Computed values

When WMo3Se8 (Pmm2) is calculated with HSE06@PBE, the calculated band gap is 1.33 eV.

When Ga3As2Sb (Imm2, no. 44) is calculated with r2SCAN meta-GGA, the calculated band gap is 0.49 eV.

When ordered InSe0.5S0.5 (P3m1, no. 156) is calculated with PBE+D3(BJ) (remark: without LO-TO splitting), the highest optical phonon frequency at Γ is 272 cm⁻¹.

We ran PET-OMat-S (machine-learned potential) on C5SiN8 (R-3m, no. 166) and found that its average volume per atom is 6.9 Å³ per atom.

We ran SevenNet-0 (machine-learned potential) on TaScSr2O6 (P4/mmm, no. 123) (remark: without LO-TO splitting) and found that its highest optical phonon frequency at Γ is 772 cm⁻¹.

We ran DFT-LDA on BaCaSn2O6 (Pm) and found that its average of the 6 shortest interatomic distances from the Sn site is 2.034 Å.

We ran DFT (PBE) on ordered Mg2Ge0.5Sn0.5O4 (P3m1, no. 156) and found that its theoretical density is 4.143 g/cm3, its average nearest-neighbor distance is 1.926 Å, its length of lattice vector a is 6.119 Å, its lattice parameter c is 5.150 Å and its average of the 4 shortest interatomic distances from the Sn site is 1.979 Å.

When Ru2CoO4 (Fd-3m, no. 227) is calculated with DFT (PBEsol) (remark: doubtful), the DOS near E_F (about ±0.4 eV) is 1.317 states/eV per atom.

We ran DFT (PBEsol) on a 2D form of BiSbS3 (+2.4% biaxial strain in its plane) and found that its average nearest-neighbor distance is 2.552 Å, its vertical distance between the top and bottom atoms is 6.441 Å, its d_min(S–first shell) is 2.474 Å and its longest S–neighbour distance in the first coordination sphere is 2.662 Å.

We ran DFT-LDA on SnZrTe4 (P2/m, no. 10) and found that its enthalpy of formation is -0.47 eV/atom.

When Rb4GaVF12 (P-3m1) is calculated with DFT (PBE) (remark: doubtful), the m_h* (harmonic average over directions) is 6.763 mₑ.

We ran MACE-MPA-0 (machine-learned potential) on ordered NiP0.5As0.5 (C2/m, no. 12) (at 4 GPa) and found that its average volume per atom is 13.1 Å³ per atom.

We ran PET-OMat-S (machine-learned potential) on PtIrMo6 (Pm-3, no. 200) (+1.12% shear strain between [110] and [001]) and found that its E(ε) − E(0) is 0.373 meV/atom and its shear stress component is 0.707 GPa.

When GaAuMn6C2 (P4/mmm, no. 123) (+1% biaxial strain in the (100) plane) is calculated with DFT (PBE), the lattice parameter c is 7.841 Å, the theoretical density is 8.566 g/cm3, the average nearest-neighbor distance is 2.108 Å, the d_min(C–first shell) is 1.945 Å, the longest C–neighbour distance in the first coordination sphere is 1.983 Å and the strain perpendicular to the (100) plane is -0.946 %.

We ran DFT (PBE) on ordered Mg0.6Zn0.4O (Immm, no. 71) and found that its calculated band gap is 2.71 eV.

When Al4In3P3As4 (R3m, no. 160) (-1.6% biaxial strain in the (0001) plane) is calculated with DFT (PBEsol), the m_h* (harmonic average over directions) is 0.236 mₑ, the E(ε) − E(0) is 5.828 meV/atom and the average in-plane stress (tensile positive) is -2.463 GPa.

We ran DFT (PBEsol) on Fe2CoO4 (Fd-3m, no. 227) and found that its length of lattice vector a is 8.047 Å, its theoretical density is 5.982 g/cm3, its average nearest-neighbor distance is 1.903 Å, its d_min(Co–first shell) is 1.892 Å and its longest Co–neighbour distance in the first coordination sphere is 1.892 Å. As measured, it has a = 8.4 Å (H1_1 (spinel type), diffraction) and a density of 5.29 g/cm³ (inverse spinel, 298 K, X-ray density).

When a 2D form of GaSbBr6 (+6% biaxial strain in its plane) is calculated with AM05, the electron affinity χ is 4.41 eV.

We ran DFT (PBE) on MnNbO4 (Cmmm) (remark: not the ground state) and found that its highest spin magnetic moment among all atomic sites is 3.950 μB.

When GaInAsN (P3m1) is calculated with DFT (PBE), the DOS near E_F (about ±0.2 eV) is 0.329 states/eV per atom and the ⟨v_F⟩ is 4.625 10⁵ m/s.

When Ag2PdO2 (Immm) (+0.75% shear strain between [010] and [001]) is calculated with PET-MAD-S 1.6 (machine-learned potential), the E(ε) − E(0) is 0.029 meV/atom and the shear stress component is 0.078 GPa.

When Ti2CGe MAX phase (-2.25% uniaxial strain along [0001], other dimensions held) is calculated with LAK (remark: doubtful: it includes the strain energy of another functional's geometry), the E(ε) − E(0) is 21.49 meV/atom.

When SrCaZr2O6 (Imm2) (at 5 GPa) is calculated with DFT-LDA, the longest O–neighbour distance in the first coordination sphere is 2.294 Å and the volume change is -2.708 %.

When Sn2PbBaO6 (P4/mmm, no. 123) (+1.6% biaxial strain in the (001) plane, other dimensions held) is calculated with HSE06@PBE, the calculated minimum direct band gap is 2.672 eV.

When barium monoferrite (BaFe2S4) (I4/m) (+2% uniaxial strain along [100]) is calculated with r2SCAN meta-GGA, the average volume per atom is 23.0 Å³ per atom.

We ran HSE06@PBE on NbCs3O8 (I-42m, no. 121) and found that its calculated band gap is 5.14 eV.

When ZnSiN2 (P3m1) is calculated with PET-OMAD-S (machine-learned potential), the enthalpy of formation is -0.62 eV/atom.

We ran SCAN on Sn2YKO6 (Fm-3m, no. 225) and found that its total energy with respect to the Amm2 structure is 162.9 meV/atom.

When a 2D form of HfSSe (-1% biaxial strain in its plane) is calculated with r2SCAN+rVV10, the electron affinity χ is 5.05 eV.

When a 2D form of ZnCd2Cl6 is calculated with HSE06@PBE, the E_vac − E_VBM is 8.91 eV.

When GaN (Fm-3m) (on the lattice of AlN) is calculated with r2SCAN meta-GGA, the bulk elastic modulus is 439 GPa. In the lab, GaN (NaCl type, Fm-3m) shows a bulk modulus of 208 GPa (high-pressure phase, equation-of-state fit, high-pressure X-ray diffraction).

When ordered Cd0.75Zn0.25Te0.5Se0.5 (Cmm2, no. 35) (+0.5% biaxial strain in the (010) plane) is calculated with PBE0@PBE, the calculated band gap is 1.92 eV.